compound	symmetry	system	functional	me* [m₀]	expt.
15R-SiC	R3m	+0.75% biaxial strain in the (0001) plane	PBEsol	0.35	unstrained SiC (15R, R3m): electron mass 1 m_e
monoclinic SrAl₆HfO₁₂	C2	(001) in-plane biaxial strain of -1.5%	PBE	0.62	-